Be1 Se2 Te2 Zn3 in #25, at 1.5 GPa; r²SCAN-L; V/N: 24 A^3/atom
Pb4 S1 Se1 Te2 in #166; DFT (r2SCAN); V/N: 31 A^3/atom